First-principles data

Formula; Space group; System; Theory; Remark; Result
Mo; Im-3m; free-standing 1.1 nm thick (100) film, 7 atomic layers; r2SCAN meta-GGA; "magnetic here, unlike the bulk, perhaps spuriously; functionals differ widely on its moments"; "largest atomic magnetic moment 0.55 μB; lowest atomic magnetic moment (negative if opposed to the largest) -0.18 μB; net sum of the atomic magnetic moments (per 7-atom cell) 0.95 μB"
cubic Ta; #229; freestanding 1.33-nm-diameter nanowire oriented along the [110] direction, 36-atom repeat unit; r2SCAN meta-GGA; "magnetic here, unlike the bulk, perhaps spuriously; functionals differ widely on its moments"; "largest atomic magnetic moment 0.40 μB; lowest atomic magnetic moment (negative if opposed to the largest) -0.04 μB; net sum of the atomic magnetic moments (per 36-atom cell) 2.38 μB"
CoSi2; Fm-3m; free-standing 0.46 nm diameter [110] nanowire, 5 atoms per repeat, as Co2Si3; r2SCAN meta-GGA; "magnetic here, unlike the bulk, perhaps spuriously; functionals differ widely on its moments; a lower magnetic state may have been missed"; "largest atomic magnetic moment 1.16 μB; lowest atomic magnetic moment (negative if opposed to the largest) -0.77 μB; net sum of the atomic magnetic moments (per 5-atom cell) 0.32 μB"
hexagonal WC; #187; freestanding (11-20) thin film (t = 0.44 nm), number of atomic layers N = 3; PBEsol on rescaled r2SCAN geometries; functionals differ widely on its moments; largest atomic magnetic moment 0.00 μB
cubic Ir; #225; freestanding 0.65-nm-diameter nanowire oriented along the [100] direction, 9-atom repeat unit; r2SCAN meta-GGA; "magnetic here, unlike the bulk, perhaps spuriously; functionals differ widely on its moments; its moments gain little, and may vanish with more k-points; a lower magnetic state may have been missed"; "largest atomic magnetic moment 0.88 μB; lowest atomic magnetic moment (negative if opposed to the largest) -0.51 μB; net sum of the atomic magnetic moments (per 9-atom cell) 2.33 μB"
tetragonal TaP; #109; freestanding (001) thin film (t = 1.14 nm), asymmetric slab of 8 atomic layers, Ta-terminated top surface; RPBE on rescaled r2SCAN geometries; functionals differ widely on its moments; "largest atomic magnetic moment 0.49 μB; lowest atomic magnetic moment (negative if opposed to the largest) -0.02 μB; net sum of the atomic magnetic moments (per 8-atom cell) 0.49 μB"
Co; P63/mmc; free-standing 0.74 nm thick (11-20) film, 6 atomic layers; r2SCAN on rescaled PBEsol geometries; -; "largest atomic magnetic moment 2.03 μB; lowest atomic magnetic moment (negative if opposed to the largest) 1.79 μB; net sum of the atomic magnetic moments (per 12-atom cell) 22.68 μB"
IrAl; Pm-3m; free-standing 1.53 nm diameter [110] nanowire, 58 atoms per repeat, as Al29Ir29; RPBE on rescaled r2SCAN geometries; "functionals differ widely on its moments; its moments gain little, and may vanish with more k-points"; largest atomic magnetic moment 0.00 μB